Calculated properties

the formation of MoO(NH2)Cl4* and H* from MoO(NH3)Cl4* on the Mo/N-terminated β-Mo2N(001) slab was studied in harmonic transition-state theory on optB88-vdW//rev-vdW-DF2 (remark: the same calculation in rev-vdW-DF2 missed its lab check on barriers; a much lower path may exist), where its log₁₀ of the forward rate constant k_f (s⁻¹) at 200 °C equals -10.7, its log₁₀ of the forward rate constant k_f (s⁻¹) at 300 °C equals -6.9, its log₁₀ of the forward rate constant k_f (s⁻¹) at 400 °C equals -4.2 and its log10 of the reverse rate coefficient in s⁻¹ per surface site at 300 °C, for unit coverages of the reacting species equals -5.5.